{"compound": "W2Mo2Se3STe4", "system": "sheet", "method": "GGA-PBEsol", "effective mass of electrons [m_e]": 0.51}
{"compound": "SnC3Si8", "space_group": "Cm", "method": "GGA-PBEsol", "effective mass of electrons [m_e]": 0.29}
{"compound": "trigonal ordered Mg₀.₅Cd₀.₂₅Zn₀.₂₅S", "space_group": "P3m1", "method": "GGA-PBE", "effective mass of electrons [m_e]": 0.20}
{"compound": "HfSnGe2O8", "space_group": "I-4", "method": "r²SCAN", "effective mass of electrons [m_e]": 0.31}
{"compound": "monoclinic ordered Sn₀.₅Ge₀.₅Se₀.₂₅Te₀.₇₅", "space_group": "Cm", "method": "LAK", "remark": "doubtful", "effective mass of electrons [m_e]": 0.22}
{"compound": "monoclinic ordered Mg₀.₃Cd₀.₅Hg₀.₂S₀.₂Se₀.₈", "space_group": "Pm", "method": "GGA-PBEsol", "effective mass of electrons [m_e]": 0.06}
{"compound": "monoclinic ordered Ba₀.₅Sr₀.₅Cd₂P₂", "space_group": "C2/m", "method": "GGA-PBEsol", "effective mass of electrons [m_e]": 0.09}
{"compound": "rhombohedral Cd₂Pb₃S₃Te₂", "space_group": "R3m", "method": "GGA-PBEsol", "effective mass of electrons [m_e]": 0.20}
{"compound": "orthorhombic ordered W₀.₂₅Mo₀.₇₅S₂", "space_group": "Pmm2", "method": "r²SCAN", "remark": "doubtful", "effective mass of electrons [m_e]": 0.72}
{"compound": "monoclinic BiSn₂Sb₃Te₈", "space_group": "Cm", "system": "nanosheet, 1 ML", "method": "GLLB-SC", "effective mass of electrons [m_e]": 0.12}
{"compound": "AgBiOCl2", "space_group": "Cmcm", "system": "sheet, 2 layers", "method": "r2SCAN+rVV10", "remark": "doubtful: the cells may differ in a second way, such as a distortion that only some of them made, so their differences needn't come from the stated change", "effective mass of electrons [m_e]": 0.54}
{"compound": "triclinic ordered BeZn₁.₅Cd₀.₅Te₃", "space_group": "P1", "method": "GGA-PBEsol", "effective mass of electrons [m_e]": 0.13}
{"compound": "1T-SnSe₂", "space_group": "P-3m1", "system": "nanosheet, 4 monolayers", "method": "LDA", "effective mass of electrons [m_e]": 0.34}
{"compound": "monoclinic ordered Mg₀.₄Hg₀.₄Zn₀.₂Te", "space_group": "Cm", "method": "PBE+D3", "effective mass of electrons [m_e]": 0.07}
{"compound": "rhombohedral ordered KTa₀.₇₅Nb₀.₂₅S₃", "space_group": "R3m", "method": "MS2", "effective mass of electrons [m_e]": 0.49}
{"compound": "tetragonal ordered BaHf₀.₂₅Ti₀.₂₅Zr₀.₅O₃", "space_group": "I4/mmm", "method": "mBJ", "remark": "doubtful", "effective mass of electrons [m_e]": 1.11}
{"compound": "MoO₃-II", "space_group": "P2₁/m", "method": "SCAN", "remark": "doubtful", "effective mass of electrons [m_e]": 0.98}
{"compound": "monoclinic Al₂Ga₄P₅N", "space_group": "C2", "method": "r²SCAN", "effective mass of electrons [m_e]": 0.20}
{"compound": "trigonal Si₃H", "space_group": "P-3m1", "method": "GLLB-SC", "remark": "doubtful: the k-points may have missed a band edge, or a crossing of bands", "effective mass of electrons [m_e]": 0.34}
{"compound": "cubic spinel In₂ZnO₄", "method": "AM05", "effective mass of electrons [m_e]": 0.17}
{"compound": "orthorhombic KCsPO₃F", "space_group": "Pnma", "method": "r²SCAN", "effective mass of electrons [m_e]": 0.47}
{"compound": "monoclinic zirconium tin sulfide ZrSn₂S₆", "space_group": "C2/m", "system": "nanosheet, 2 monolayers", "method": "LDA", "effective mass of electrons [m_e]": 0.81}
{"compound": "β-GaS", "space_group": "P6₃/mmc", "system": "nanosheet, 2 monolayers", "method": "PBE+D3(BJ)", "effective mass of electrons [m_e]": 0.52}
{"compound": "triclinic Ga₆AsP₃Sb₂", "space_group": "P1", "method": "PBEsol+D3", "effective mass of electrons [m_e]": 0.06}